Computed values

We ran r2SCAN on RaBaAlNbO6 (F-43m, No. 216) and found that its G is 97 GPa and its Young modulus is 246 GPa.